Computed values

AuCaSi$_{3}$ [I4mm] / GGA-PBEsol / electrical resistivity at 300 K: 22.3 μΩ-cm
Al$_{9}$Nb$_{2}$Ta [Fmmm] / r²SCAN (remark: doubtful) / electrical resistivity at 300 K: 24.7 μΩ-cm
Cu$_{3}$Ge$_{2}$SiZr$_{3}$ [P$\bar{6}$2m] / GGA-PBEsol / electrical resistivity at 300 K: 81.9 μΩ-cm
C$_{3}$Nb$_{2}$Ti$_{2}$ [I4/mmm] / GGA-PBEsol / electrical resistivity at 300 K: 28.0 μΩ-cm
B$_{6}$YZr$_{2}$ [P6/mmm] / GGA-PBEsol / electrical resistivity at 300 K: 7.3 μΩ-cm
Nb$_{3}$Ta [P2/m] / r²SCAN / electrical resistivity at 300 K: 22.9 μΩ-cm
Os2B3 [P63/mmc] / GGA-PBEsol / electrical resistivity at 300 K: 12.6 μΩ-cm
HfNi6Sn [P-6m2] / GGA-PBEsol / electrical resistivity at 300 K: 26.4 μΩ-cm
Al$_{8}$HfY$_{3}$ [P3m1] / GGA-PBEsol / electrical resistivity at 300 K: 32.3 μΩ-cm
CuGeTe [Pmn21] / r²SCAN / electrical resistivity at 300 K: 34.5 μΩ-cm
Cu$_{3}$InPd$_{2}$ [P$\bar{6}$2m] / GGA-PBEsol / electrical resistivity at 300 K: 5.3 μΩ-cm
MoV [Fd$\bar{3}$m] / r²SCAN / electrical resistivity at 300 K: 7.8 μΩ-cm
Pt$_{2}$SrZn$_{3}$ [P6/mmm] / r²SCAN / electrical resistivity at 300 K: 11.8 μΩ-cm
ZnAl2B6 [P6/mmm], on the lattice of MgAl2B6 / r²SCAN / electrical resistivity at 300 K: 4.0 μΩ-cm
PdTiZn$_{2}$ [Pmmn] / GGA-PBEsol / electrical resistivity at 300 K: 45.7 μΩ-cm
CuO [P4$_{2}$/mmc] / r²SCAN / electrical resistivity at 300 K: 35.9 μΩ-cm